r²SCAN gives monoclinic Y3Sc2InN6 (#12) (uniaxially strained by +3.6% along [010]) a longest distance from Sc to its first shell of neighbours of 2.467 Å and a mean transverse strain of -0.759 %.
GGA-PBEsol predicts that perovskite gadolinium scandium oxide has a longest distance from Sc to its first shell of neighbours of 2.107 Å.
r²SCAN predicts that thortveitite-type scandium digermanate ((100) plane strained biaxially by -3%) has a longest distance from Sc to its first shell of neighbours of 2.173 Å and a strain normal to the (100) plane of 2.909 %.
r²SCAN gives orthorhombic YSc2InN4 (#25) ((010) plane strained biaxially by -2%) a longest distance from Sc to its first shell of neighbours of 2.364 Å and a strain normal to the (010) plane of 1.409 %.